rVV10 run on TaSnTiS6 (space group Cm) finished: E_f = -1.01 eV/atom
HSE06 run on AlGaIn4Sb6 (space group P3m1) finished: E_f = -0.22 eV/atom